Calculated properties

Intact adsorbed HfCl4 on clean (110)-oriented RuAl surface (coverage = 1.00/nm2) was studied in r2SCAN on r2SCAN+rVV10 geometries (remark: at best metastable, as a reacted form is lower), where its work function with the adsorbate equals 4.79 eV.